Calculated properties

formula  space group  system  experiment  theory  remark  result
C2H6 adsorbate on a Mo/Si-terminated (110) slab of tetragonal MoSi2  -  -  -  optB88-vdW//rev-vdW-DF2  the same calculation in rev-vdW-DF2 missed its lab check on binding energies  free energy of adsorption with harmonic vibrational contributions at 200 °C and 10 Pa 0.62 eV; free energy of adsorption with harmonic vibrational contributions at 300 °C and 10 Pa 0.83 eV; free energy of adsorption with harmonic vibrational contributions at 400 °C and 10 Pa 1.03 eV
bixbyite In2O3(111) hydroxylated to 3.4 bridging OH groups per nm²  -  band of the rock of CH3 bonded to Si (mixed with the antisymmetric Si-C stretch of CH3 bonded to Si; the 2nd highest in wavenumber of 3 such; 2 modes per cell) at the reacting site after the step O-H* + SiMe3(NMe2) → O-SiMe3* + HNMe2, 1.8 nm² cell  -  PBEsol  such values missed their lab check in r2SCAN+rVV10; the product may have lower forms  intensity-weighted band center in the harmonic approximation 723 1/cm
amorphous GaZnO_x (Ga/Zn = 5/1)  -  Zn atom (bonded to 4 O; 3.95 Å from the defect) at an O vacancy holding two H (charge 0; as two H on metals; the missing O was bonded to 2 Ga and 2 Zn; nearest metals Zn at 1.8 Å, Ga at 2.0 Å, Ga at 2.1 Å, Zn at 2.3 Å and Ga at 3.3 Å)  -  HSE06 on r²SCAN geometries  such values missed their lab check; a learned potential made the glass  electric quadrupole interaction constant C_Q(⁶⁷Zn) -13.7 MHz
α-cristobalite SiO2(101) with 4.9 single silanols per nm²  -  band of the Si-O stretch of OH bonded to Si (mixed with the motion of the slab's own bonds; the higher in wavenumber of 2 such; one mode per cell) at the reacting site after the step O-H* + SiMe2(NMe2)2 → O-SiMe(NMe2)2* + CH4, 1.6 nm² cell  -  r²SCAN+rVV10  not checked against measurements; the product may have lower forms  IIR per cell (E ⊥ surface) 78 km/mol
bare TiN(100) surface  -  reaction [C4H10N]* + Ru(tmm)(CO)3 → [C4H10N]Ru(tmm)(CO)2* + CO (Ru(tmm)(CO)3 = tricarbonyl(trimethylenemethane)ruthenium) at a full inhibitor layer of butylamine (bound by BuNH2 → C4H10N* + ½ H2; 5.6 per nm²), 1.78 nm² cell, gas at 10 Pa  -  transition-state theory on rev-vdW-DF2//r²SCAN+rVV10  not checked against measurements; from a constrained structure, not a true saddle; its electronic state is in doubt; with estimated vibrations  kB T² d ln k/dT for the reaction from the adsorbed state at 250 °C 3.96 eV; common logarithm of the forward reaction rate coefficient (per second, from the adsorbed state) at 250 °C -26.9
Cu  Fm-3m  substitutional Si-P pair (both on Cu sites), 108-site supercell, 3.70 Å apart, on lattice sites 3.57 Å apart, sharing 4 host neighbours  -  r2SCAN  -  minimum P-Cu distance 2.49 angstrom; off-centre shift of phosphorus relative to its lattice site 0.08 angstrom
pair of neutral Sr and Te atoms in vacuum  -  lowest electronic state found, relative to the separate atoms  -  scalar-relativistic Hartree-Fock  not checked against measurements  two-body interaction energy at 1.3 Å separation 86.40 eV; two-body interaction energy at 1.4 Å separation 61.17 eV; two-body interaction energy at 1.5 Å separation 43.65 eV; two-body interaction energy at 1.6 Å separation 31.29 eV; two-body interaction energy at 1.8 Å separation 16.09 eV; two-body interaction energy at 2 Å separation 7.670 eV
Cu in place of one Ir atom 0.3 Å below the Al/Ir-terminated IrAl(110) surface  -  -  -  rev-vdW-DF2  this method missed its lab check on pure metals  E_sub (Cu replacing Ir, solid Cu and Ir as references) 0.69 eV; solute segregation energy (zero at the corresponding site 4.4 Å deep, negative where this site is more stable) -0.80 eV
a-InGaZnO (In:Ga:Zn = 10:1:1)  -  O atom (neighbours In at 2.09 Å (which has 5 O), In at 2.13 Å (4 O), Zn at 2.17 Å (4 O), In at 2.39 Å (5 O); 1.39 Å from the defect) at an O vacancy (charge +2; the missing O was bonded to 4 In; nearest metals In at 2.1 Å, In at 2.4 Å, In at 2.6 Å, In at 2.6 Å and Zn at 3.4 Å), 1 eV broadening, energy scale calibrated to ZnO's measured peak  -  r²SCAN with a full core hole  not checked against measurements; a learned potential made the glass  O K-edge XAS peak cross-section (1st of 3 peaks) 1.28 Mb; σ_abs at O K-edge peak 2 of 3 0.66 Mb; oxygen K-edge X-ray absorption cross section at peak 3 of 3 0.35 Mb
L21 ScNi2In  -  r2SCAN structure  -  LAK + Boltzmann transport with a constant mean free path  the same calculation in r2SCAN missed its lab check  apparent carrier concentration from the magnitude of the mean Hall coefficient at 295 K 5.53 ×10²² cm⁻³; ratio of Hall mobility to mean free path (in nm) at 295 K 1.22 cm2/V·s
the first transition state in the aqueous cleavage of the Ge-O bond of GeCl3-OGeH3 (a cluster model of GeO2) by HF  -  3 further explicit waters, etchant at 1 mol/L, associative path; at this point: Ge-F forms and 2 H transfers  -  ωB97M-V/SMD//B3LYP-D4  -  Wiberg bond index of the Ge–O bond to the leaving group 0.81; IAO net charge q(Ge) of the central atom 1.25 e; leaving-oxygen IAO charge -0.89 e; Wiberg bond index of the forming Ge–F bond 0.14
hydrogen-passivated (2×1) reconstruction of the silicon (001) surface, outside the reaction site  -  reaction SnH4(g) → SnH3* + H* (dissociative adsorption) at the two atoms of one dimer (bare Si and bare Si), 2.36 nm² cell  -  transition-state theory on RPBE//r²SCAN+rVV10  r2SCAN+rVV10 missed its lab check on barriers; a lower path may exist  log10(rate/s⁻¹) per free site from the gas at 1 Torr, 600 °C 2.2; log10(rate/s⁻¹) per free site from the gas at 1 Torr, 800 °C 2.3; log10(rate/s⁻¹) per free site from the gas at 1 Torr, 1000 °C 2.4
B2 ScCd  Pm-3m  -  a = 3.513 Å (CsCl type, 298 K)  r2SCAN  -  unit-cell parameter a 3.522 angstrom
clean C54-TiSi2(001)  -  reaction HfCl4 → HfCl3* + Cl* at a full inhibitor layer of butylphosphonic acid (bound by BuPO3H2 → PC4H10O3* + H*; 3.8 per nm²), less one molecule per cell,, 1.57 nm² cell  -  optB88-vdW//r²SCAN+rVV10  not checked against measurements; other bonds change too; the slab has a lower form  ΔE_rxn (separated reactants → adsorbed products) -1.61 eV
bare Mo(110) versus methylated amorphous SiO2 (SiOCH model) with 2.8 Si-CH3 per nm² and 1.4 OH per nm²  -  initial uptake of MoO2Cl2 after the inhibitor bis(dimethylamino)dimethylsilane (100 Pa; a full layer wherever it stays), precursor at 10 Pa  -  transition-state theory on r²SCAN+rVV10 (no better than guessing on published processes)  this method missed its lab check on sticking probabilities; first steps on ideal surfaces, not a film's selectivity; one patch of a glass that a learned potential made; the slab may have a lower form; this approach missed its lab check on selectivity; uptake on Mo(110) is rough  lg of the substrate-to-substrate uptake rate ratio, Mo(110) divided by SiOCH, T = 250 °C 10.1; lg of the substrate-to-substrate uptake rate ratio, Mo(110) divided by SiOCH, T = 400 °C 8.8; lg of the substrate-to-substrate uptake rate ratio, Mo(110) divided by SiOCH, T = 550 °C 7.9
aqueous cleavage of the Hf-O bond of Hf(OH)3-OSi(OH)3 (a cluster model of a silicate of Hf) by water  -  3 further explicit waters, in pure water, hydrolysis  -  r²SCAN-D4/SMD//B3LYP-D4  this method missed its lab check; includes the metal's uptake of water; the metal may hold too few waters; forms with a further bridge, which can be much lower, were left out  Gibbs free energy of association of the separated reactants into the reactant complex at 25 °C -45.5 kJ mol⁻¹; Gibbs energy of the activated complex for hafnium–oxygen bond rupture minus that of the isolated reactants at 25 °C -1.0 kJ mol⁻¹; Gibbs free energy of the product complex relative to the separated reactants at 25 °C -30.8 kJ mol⁻¹
low-density a-InGaZnO4 (ρ = 5.53 g/cm³)  -  Zn atom (bonded to 4 O at 1.94 to 2.04 Å) (the highest in coupling of 3 such), defect-free, quenched sample 1  -  LAK on r²SCAN geometries  such values missed their lab check; a learned potential made the glass  electric quadrupole interaction constant C_Q(⁶⁷Zn) 22.9 MHz
Ni(CH2CHCH) adsorbed on the Al(CH3)-precovered (6.4 nm⁻²), Al/Ni-terminated NiAl(110) surface  -  0.94 nm² cell  -  r²SCAN+rVV10//rev-vdW-DF2  the same calculation in rev-vdW-DF2 missed its lab check on clean surfaces; the layer rearranges into a higher form than its reference, and a lower one may exist; an adsorbed state may be short-lived  energy of formation from Ni(s), CH4(g) and H2(g) 4.82 eV; adsorption energy difference from the bare surface (positive if weaker) 0.60 eV
a-InGaZnO (In:Ga:Zn = 5:1:6)  -  O atom (neighbours Zn at 1.96 Å (which has 4 O), Zn at 2.06 Å (5 O), Zn at 2.10 Å (5 O), In at 2.15 Å (6 O)), defect-free, quenched sample 1, 1 eV broadening, energy scale calibrated to ZnO's measured peak  -  r²SCAN with half a core hole  not checked against measurements; a learned potential made the glass  O K-edge XAS peak cross-section (1st of 3 peaks) 0.88 Mb; σ_abs at O K-edge peak 2 of 3 0.98 Mb; oxygen K-edge X-ray absorption cross section at peak 3 of 3 0.39 Mb
C in place of one Si atom 5.6 Å below the Si-terminated ZrSi2(021) surface  -  axes c < a < b  -  rev-vdW-DF2  -  vertical position of C above the clean surface's outermost atoms -5.54 angstrom; off-center displacement of C 0.35 angstrom; minimum C–Si interatomic distance 2.04 angstrom; C Bader charge -1.88 e; max. host atom displacement 0.26 angstrom
PF3 adsorbed on Ru(0001) precovered with 9.8 O per nm²  -  1.02 nm² cell  -  optB88-vdW//rev-vdW-DF2  the same calculation in rev-vdW-DF2 missed its lab check on clean surfaces  chemisorption or physisorption energy (negative if bound) -1.43 eV; adsorption energy difference from the bare surface (positive if weaker) 0.37 eV
an In dangling bond (backed by two P and one O) near the interface of Al2O3 on In-terminated InP(001)  -  0.4 Å into the InP from interface 2, the lower cation-terminated (001) face of InP against Al2O3, total charge 0, reaction: In-H → bare In + H in a nearby bond  -  HISS  one path at one site in one model; the bonds that change differ from those named; the products have a lower arrangement; not checked against measurements  reverse reaction barrier 0.85 eV; reaction energy ΔEr (EFS − EIS) 0.47 eV
Si substituting for Ir at the metastable form of the coincidence interface of IrAl(110) with O-terminated α-quartz SiO2(0001)  -  one solute atom per 1.27 nm², matched at 10:6 surface cells, rotated by 0°, SiO2 strained by 1.4% and -0.6%  -  r2SCAN  not checked against measurements; an idealized interface, with no sites tried inside the SiO2; the partner has distorted; the clean interface may be only metastable; the host has moments that may be an artifact  solute segregation energy to the energetically preferred site from a substitutional site in bulk IrAl (negative if bound) -6.20 eV
(11-20) surface of α-AlF3  -  reaction Al* + 3 F* + 2 CH4(g) → Al vacancy + AlF(CH3)2(g) + 2 HF(g) at a top Al atom (originally bonded to 5 F), 1.39 nm² cell  -  rev-vdW-DF2//r²SCAN+rVV10  r2SCAN+rVV10 missed its lab check on which materials etch  overall reaction energy, normalised to the number of atoms removed 7.15 eV
polar orthorhombic (Pca21) Hf0.5Zr0.5O2 with Y on 6.25% of the cation sites and F on 3.12% of the anion sites  -  stress-free, one quasi-random Hf15Zr15Y2O62F2 cell, lowest unconstrained path found for polarization reversal in 32 formula units  -  HSE06 on r²SCAN+rVV10 geometries  -  calculated band gap (at the transition state) 5.8 eV
Heusler Cu2ZrAl  Fm-3m  -  -  r²SCAN + SOC  not checked against measurements  squared Drude plasma energy 30.0 eV²
EI fragmentation pathway MgH + e⁻ → Mg⁺ + H + 2e⁻ (gas phase)  -  -  -  r²SCAN-D4//ωB97X-D3(BJ)  not checked against measurements  thermochemical threshold at 0 K 8.90 eV
hexagonal GaN  -  Nb_Ga center, charge +2, no free-carrier scattering, 1e20 defects/cm³  -  HSE06 (partly with r²SCAN force constants) + T-matrix and Boltzmann transport  the same calculation in r2SCAN missed its lab check on dopants that give free carriers; the defect's scattering is probably a little low; from a small supercell, whose images affect the defect strongly  mode-averaged phonon-defect scattering rate at 1 THz with only the interatomic force constants (IFCs) perturbed 0.050 ns⁻¹; mode-averaged phonon-defect scattering rate at 1.5 THz with only the interatomic force constants (IFCs) perturbed 0.25 ns⁻¹; mode-averaged phonon-defect scattering rate at 2 THz with only the interatomic force constants (IFCs) perturbed 0.77 ns⁻¹; mode-averaged phonon-defect scattering rate at 3 THz with only the interatomic force constants (IFCs) perturbed 3.6 ns⁻¹; mode-averaged phonon-defect scattering rate at 4 THz with only the interatomic force constants (IFCs) perturbed 12 ns⁻¹; mode-averaged phonon-defect scattering rate at 6 THz with only the interatomic force constants (IFCs) perturbed 35 ns⁻¹
gaseous MoH5  -  -  -  ωB97M-V//PBE0-D3(BJ)  -  electronic ground-state spin multiplicity 2
SiCl3OCH(CH2N(CH3)2)(CH3) adsorbate on Si-terminated NiSi2(111)  -  -  -  optB88-vdW//rev-vdW-DF2  the same calculation in rev-vdW-DF2 missed its lab check  chemisorption or physisorption energy (negative if bound) -1.27 eV; formation energy (against CH4(g), NH3(g), H2O(g), SiH4(g), HCl(g) and H2(g)) -0.30 eV
TS for the gas-phase reaction of Si(CH3)3(OCH3) with SiH(NH2)3 to give SiH(CH3)3 and Si(NH2)3(OCH3)  -  singlet path; second reactant: a molecular model of a hydride on nitride; surface modeled: silicon nitride  -  ωB97X-D3(BJ)  -  interatomic distance R(Si-O) of the cleaving bond 1.96 angstrom; Mayer bond order (MBO) of the Si–O bond being broken 0.49; interatomic distance R(Si-H) of the cleaving bond 1.78 angstrom; Mayer bond order (MBO) of the Si–H bond being broken 0.29; d(Si–H) of the forming bond 1.61 angstrom; MBO of the forming Si–H bond 0.59
gaseous Cu(OiPr)  -  name: isopropoxocopper  -  PBE0-D3(BJ)//ωB97X-D3(BJ)  not checked against measurements  vertical IP 8.18 eV; adiabatic ionisation energy 8.02 eV; vertical electron affinity (VEA) 1.01 eV; adiabatic electron affinity EA_ad 1.09 eV; vertical detachment energy (VDE) of the anion 1.19 eV